Computed values

band alignment (HSE06, as a correction to r2SCAN+rVV10) run on hexagonal S2ScTl (space group P63/mmc, no. 194), (0001) surface, against: TiO2 finished: HSE06 conduction band minimum of the most stable surface referenced to the rutile TiO2 CBM = 2.47 eV, HSE06 hole injection barrier from rutile TiO2 = -4.42 eV, HSE06 minimum band offset relative to rutile TiO2 = -4.42 eV
band alignment (HSE06, as a correction to r2SCAN+rVV10) run on tetragonal AlCuSiTe4 (space group I-4, no. 82), (0 0 1) surface, against: TiO2 finished: HSE06 conduction band minimum of the most stable surface referenced to the rutile TiO2 CBM = 1.11 eV, HSE06 hole injection barrier from rutile TiO2 = -3.39 eV, HSE06 minimum band offset relative to rutile TiO2 = -3.39 eV